Simulation summary

Q: What does rev-vdW-DF2 give for gaseous C8H18S2Te (SMILES CC(C)(C)S[Te]SC(C)(C)C) (from the C2/c crystal, 2 f.u. per primitive cell)?
A: The total dipole moment μ_tot is 0.60 D, the harmonic wavenumber of the lowest-frequency vibrational mode is 31 1/cm and the average Te–S bond length is 2.398 Å.

Task: estimate the rev-vdW-DF2 result for gaseous Fe(C7H5Cl2)(C5H5) (C7H5Cl2 has SMILES ClC(Cl)=C[c-]1cccc1) (from the P21/c crystal, 4 f.u. per primitive cell).
Answer: total dipole moment μ_tot 2.31 D, harmonic wavenumber of the lowest-frequency vibrational mode 20 1/cm and average Fe–C bond length 2.035 Å

Task: estimate the ωB97X-D3(BJ) result for gaseous Rh(cyclo[CH2CHCHCHCHCH])(MeCp).
Answer: μ_tot 0.51 D

Q: What does rev-vdW-DF2 give for gaseous Mg(C14H29OSi2)2 (C14H29OSi2 has SMILES C[Si](C)(C)[CH-]C=C(CC1CCCO1)[Si](C)(C)C) (from the crystal with space group Pccn, 4 formula units per primitive cell)?
A: The total dipole moment μ_tot is 8.10 D, the average Mg–O bond length is 2.092 Å and the average Mg–C bond length is 2.160 Å.

Q: What does rev-vdW-DF2 give for gaseous C15H39N4SbSi3 (SMILES C[Si](C)(C)[N]1CCN2CC[N]([Si](C)(C)C)[Sb]1[N]([Si](C)(C)C)CC2) (from the crystal with space group R-3, 2 formula units per primitive cell)?
A: The total dipole moment μ_tot is 0.57 D, the harmonic wavenumber of the lowest-frequency vibrational mode is 24 1/cm, the average Sb–N bond length is 2.079 Å, the average Si–N bond length is 1.741 Å and the average Si–C bond length is 1.884 Å.

Q: What does ωB97X-D3(BJ) give for gaseous Zr(CH3NCH2)(N(CH3)2)3?
A: The μ_tot is 0.55 D.

Task: estimate the rev-vdW-DF2 result for gaseous Cr(C14H24N)2 (C14H24N has SMILES Cc1c(C(C)(C)C)[n-]c(C(C)(C)C)c1C) (from the P21/c crystal, 4 f.u. per primitive cell).
Answer: total dipole moment μ_tot 3.02 D, average Cr–N bond length 2.058 Å and average Cr–C bond length 2.185 Å

Q: What does rev-vdW-DF2 give for gaseous Nb(hmds)(CH2tBu)2(C3H9NSi) (CH2tBu has SMILES CC(C)(C)[CH2-], C3H9NSi has SMILES C[Si](C)(C)[N-2]) (from a hypothetical P-1 polymorph, 4 formula units per primitive cell, isotypic with the Ta analogue)?
A: The total dipole moment μ_tot is 1.40 D, the average Nb–N bond length is 1.892 Å and the average Nb–C bond length is 2.185 Å.

Q: What does ωB97M-V without VV10//ωB97X-D3(BJ) give for gaseous Sc(vinyl)3 (name: trivinylscandium)?
A: The μ_tot is 0.64 D.